[PET-OMat-S (machine-learned potential)] W2MoCrC3N (P1): cell volume per atom = 10 A^3/atom